Task: estimate the HSE06+D3 result for 3R-tungsten disulphide (space group #160) (uniaxial [1-100] strain of +0.5%).
Answer: a 3.155 angstrom, lattice parameter c 18.90 angstrom, calculated density 7.601 g/cc, average nearest-neighbour interatomic distance 2.391 angstrom, smallest first-neighbour distance of sulfur 2.391 angstrom and maximum first-shell bond length around sulfur 2.395 angstrom
As measured, unstrained WS2 (3R, R3m) has a = 3.158, c = 18.49 Å and a density of 7.73 g/cm³.

Task: estimate the r2SCAN meta-GGA result for FePt2Zn (space group #123) (ε_biax = +2.4% in the (001) plane).
Answer: mean atomic volume 14 Å³ per atom

Task: estimate the r²SCAN+D3(BJ) result for SnH3BCl5NSi (space group P21/m).
Answer: mean atomic volume 21 Å³ per atom

Task: estimate the r²SCAN-L result for Na2La2AsCl5 (space group #139).
Answer: computed VBM–CBM gap 0.3 eV